DFT results

compound  case  method  remark  result
TiN(111), with a full layer of O in the places of the next N, and H on one O in three  reaction O-H* + WF6 → O-WF5* + HF, 0.93 nm² cell  r²SCAN+rVV10  this method missed its lab check on barriers  apparent activation energy relative to the separated reactants -0.34 eV
clean cobalt (0001) surface  reaction [C4H7O]* + HfCl4 → Cl* + [C4H7O]HfCl3* at a full inhibitor layer of butanal (bound by butanal → C4H7O* + ½ H2; 6.1 per nm²), simulation cell cross-section 1.47 nm²  rev-vdW-DF2//r²SCAN+rVV10  not checked against measurements; a higher saddle may lie on the way; the top may be a constrained point on the way into the layer  apparent activation energy relative to the separated reactants 2.69 eV
hydroxylated m-ZrO$_{2}$($\bar{1}$11) with 4.5 × 10¹⁴ bridging OH/cm²  reaction HfCp2Me2 → Hf(C5H5)2Me* + Me* (HfCp2Me2 = bis(cyclopentadienyl)dimethylhafnium), simulation cell cross-section 1.33 nm²  rev-vdW-DF2//r²SCAN+rVV10  r2SCAN+rVV10 missed its lab check on barriers; a lower path may exist  apparent activation energy relative to the separated reactants -0.28 eV
amorphous Hf$_{2}$Si$_{2}$O$_{5}$N$_{2}$ network  reaction Hf-N + H2O → Hf-OH + H-N of one molecule with one Hf-N bond, search over bonds of this kind, lowest result  PBE0-D3(BJ) on r²SCAN+rVV10 geometries  barely checked against measurements; a learned potential made the glass; probably about 0.2 eV too low, to judge by coupled cluster on molecules; the search is unsure in glasses with a metal; the attacked bond doesn't fully break  ΔE‡ (relative to the separated gas molecule and glass) -0.57 eV
amorphous SiO$_{2}$ surface bearing 4.1 OH groups per nm²  reaction O-H* + MoCp2H2 → O-MoH(C5H5)2* + H2 (MoCp2H2 = bis(cyclopentadienyl)dihydridomolybdenum) at a full inhibitor layer of (dimethylamino)trimethylsilane (bound by SiMe3(NMe2) + H* → SiC3H9* + C2H7N; 2.8 per nm²), simulation cell cross-section 1.45 nm²  rev-vdW-DF2//r²SCAN+rVV10  not checked against measurements; from a constrained structure, not a true saddle; one patch of a glass that a learned potential made; the slab has a lower form  apparent activation energy relative to the separated reactants 3.17 eV; energy barrier with respect to the adsorbed state 3.69 eV; increase in TS energy caused by the inhibitor, relative to the uninhibited surface, each at its best site 2.96 eV
amorphous HfO$_{2}$ surface bearing 6.7 OH groups per nm²  reaction [C4H9S]* + Hf(NEtMe)4 → NEtMe* + [C4H9S]Hf(NEtMe)3 (Hf(NEtMe)4 = tetrakis(ethylmethylamido)hafnium) at a full inhibitor layer of butanethiol (bound by BuSH + OH* → C4H9S* + H2O; 3.3 per nm²), simulation cell cross-section 1.19 nm²  rev-vdW-DF2//r²SCAN+rVV10  not checked against measurements; from a constrained structure, not a true saddle; one patch of a glass that a learned potential made  apparent activation energy relative to the separated reactants 0.45 eV; energy barrier with respect to the adsorbed state 1.23 eV
β-Si$_{3}$N$_{4}$(0001) slab carrying 6.0 OH and 6.0 NH surface groups per nm²  reaction N-H* + HfCl4 → N-HfCl3* + HCl, simulation cell cross-section 1.50 nm²  rev-vdW-DF2//r²SCAN+rVV10  r2SCAN+rVV10 missed its lab check on barriers; a higher saddle may lie on the way; a lower path may exist; other bonds change too; the slab has a lower form  apparent activation energy relative to the separated reactants 1.31 eV
clean ruthenium (0001) surface  reaction CoCp(CO)2 → C7H4CoO2* + H* (by C-H scission; CoCp(CO)2 = dicarbonyl(cyclopentadienyl)cobalt) at a full inhibitor layer of (dimethylamino)trimethylsilane (bound by SiMe3(NMe2) → SiC5H14N* + ½ H2; 1.9 per nm²), simulation cell cross-section 1.57 nm²  optB88-vdW//r²SCAN+rVV10  not checked against measurements; the inhibitors move aside, over an unknown barrier; the top may be a constrained point on the way into the layer  apparent activation energy relative to the separated reactants 0.46 eV; increase in TS energy caused by the inhibitor, relative to the uninhibited surface, each at its best site 2.88 eV
clean tungsten (110) surface  reaction [C5H4N]* + Hf(NEtMe)4 → NEtMe* + [C5H4N]Hf(NEtMe)3* (Hf(NEtMe)4 = tetrakis(ethylmethylamido)hafnium) at a full inhibitor layer of pyridine (bound by pyridine → C5H4N* + ½ H2; 4.7 per nm²), less one molecule per cell,, simulation cell cross-section 1.48 nm²  optB88-vdW//r²SCAN+rVV10  not checked against measurements; from a constrained structure, not a true saddle  apparent activation energy relative to the separated reactants 1.95 eV; energy barrier with respect to the adsorbed state 3.10 eV
clean TiSi$_{2}$(001) with the C54 structure  reaction MoO2Br2 → MoOBr2* + O*, simulation cell cross-section 1.57 nm²  r²SCAN+rVV10  this method missed its lab check on barriers; a higher saddle may lie on the way; other bonds change too; the slab has a lower form  apparent activation energy relative to the separated reactants -5.56 eV
amorphous SiO2 with one OH group to six Si (modelled as Si36O75H6)  reaction Si-O + NH3 → Si-NH2 + H-O of one molecule with one Si-O bond, at one 1.62 Å bond picked as typical, with the attacked Si bonded to 4 O, and the leaving O to 2 Si at an angle of 137° to the bond  r²SCAN+rVV10  barely checked against measurements; the glass is a bond-switching model; probably about 0.2 eV too low, to judge by coupled cluster on molecules  ΔE‡ (relative to the separated gas molecule and glass) 1.53 eV; ΔE‡ relative to the molecule's lowest minimum beside the bond 1.74 eV
amorphous Al$_{2}$O$_{3}$ surface bearing 7.2 OH groups per nm²  reaction [CHO2]* + MoO2Cl2 → Cl* + [CHO2]MoO2Cl* at a full inhibitor layer of HCOOH (bound by HCOOH + OH* → CHO2* + H2O; 4.5 per nm²), less one molecule per cell,, simulation cell cross-section 1.11 nm²  ωB97M-V//r²SCAN+rVV10  not checked against measurements; one patch of a glass that a learned potential made; other bonds change too; the slab has a lower form  apparent activation energy relative to the separated reactants -0.05 eV; energy barrier with respect to the adsorbed state 0.83 eV; adsorbed-product state energy with respect to the isolated reactants -0.66 eV